Calculated properties

| Formula | Space group | Theory | Result |
|---|---|---|---|
| Mn2Si2U | #139 | r²SCAN | interband ε2 (3 eV) 13; interband ε2 (5 eV) 9.0 |
| CoNiP | #216 | r²SCAN | interband ε2 (0.75 eV) 27 |
| PuRh2 | Fd-3m | r²SCAN | interband ε2 (3 eV) 18; interband ε2 (5 eV) 9.1 |
| Cu3O4Si | #121 | r²SCAN | interband ε2 (2 eV) 1.0 |
| CPtV3 | #166 | r²SCAN | interband ε2 (3 eV) 21; interband ε2 (5 eV) 10 |
| Sc2HfN2 | R-3m | r²SCAN | interband ε2 (3 eV) 6.2; interband ε2 (5 eV) 4.5 |